ZnTa2N4 (Fd-3m), neutral zinc vacancy, 28-atom host supercell
functional: GGA-PBEsol
computed maximum gap around the Fermi energy: 0.306 eV
computed gap between the highest occupied and lowest unoccupied levels: 0.000 eV

CaC12 (P6/mmm), sheet, 2 layers
functional: LDA
density of states within about 0.2 eV of the Fermi energy: 0.193 states/eV per atom

Ge2Si2C (Imm2), B substituting for Si (site 1 of 4), 1 in 20
functional: LDA
density of states within about 0.4 eV of the Fermi energy: 0.102 states/eV per atom

SrNiH6 (R-3m), neutral hydrogen vacancy, 32-atom host supercell
functional: HSE06
computed maximum gap around the Fermi energy: 1.831 eV
computed gap between the highest occupied and lowest unoccupied levels: 1.831 eV
cell spin magnetic moment: 1 μB
largest local spin magnetic moment μ_spin: 0.574 μB

Ti2Mo (I4/mmm), (001) surface, film thickness 4.7 Å
functional: HSE06
computed bandgap: 0.00 eV

Ta5Mo (P4/mmm), (110) surface, film thickness 4.6 Å
functional: EAM (force field)
γ_surf: 2.00 J/m²

Ti6N2O (P-31m), neutral native titanium interstitial, 27-atom host supercell
functional: PBEsol+DMFT
largest long-lived d-shell local moment in the paramagnetic state: 0.233 μB
maximum equal-time d-shell moment: 1.661 μB

Cd8SeSTe6 (Pm)
functional: PET-OMAD-S (machine-learned potential)
bulk elastic modulus: 43 GPa

MoReS4, neutral molybdenum-on-rhenium antisite defect (site 2 of 2) in a sheet, 36-atom host supercell
functional: HSE06
remark: doubtful: a missing or small moment may come from starting with too little spin, or none
computed maximum gap around the Fermi energy: 0.719 eV
computed gap between the highest occupied and lowest unoccupied levels: 0.000 eV

Cs2AuCuSe2 (C2/m), neutral cesium-on-gold antisite defect, 36-atom host supercell
functional: HSE06
computed maximum gap around the Fermi energy: 2.562 eV
computed gap between the highest occupied and lowest unoccupied levels: 2.562 eV

In5GaP4Sb2 (P3m1), neutral Sb-on-In antisite (site 3 of 5), 36-atom cell, from the pure elements
functional: GGA-PBEsol
formation energy E_f: 1.39 eV

Ga7P3As2Sb2 (P1), neutral antimony vacancy (site 1 of 2), 28-atom host supercell
functional: HSE06
computed maximum gap around the Fermi energy: 0.227 eV
computed gap between the highest occupied and lowest unoccupied levels: 0.000 eV